{"compound": "amorphous SiO2 with 4.1 OH per nm²", "system": "band of the bend of OH bonded to Si (mixed with the Si-O stretch of OH bonded to Si; motion of the slab's own bonds; the 2nd highest in wavenumber of 3 such; one mode per cell) at the reacting site before the step O-H* + (O)2Hf(C5H5)(NMe2)* → (O)3Hf(C5H5)* + HNMe2 (earlier: HfCp(NMe2)3 binds at O-H and loses NMe2 as HNMe2, then the grafted group loses NMe2 as HNMe2 to another O-H), 1.5 nm² cell", "method": "PBEsol", "remark": "not checked against measurements; one small patch, and a learned potential made the glass; rough, from few k-points", "absolute IR intensity A per cell (E ∥ surface, both directions summed) [km/mol]": 17}
{"compound": "Si(001)-2×1 with all other surface sites capped by H", "system": "band of the symmetric Ge-H stretch of GeH2 bonded to two Ge (one mode per cell) at the reacting site after the step Ge2H6(g) → Ge2H5* + H* (at the two atoms of one dimer (bare Si and bare Ge)), 2.4 nm² supercell", "method": "rev-vdW-DF2", "remark": "not checked against measurements; the product may have lower forms", "IR intensity per cell from the dynamic dipole normal to the surface [km/mol]": 16}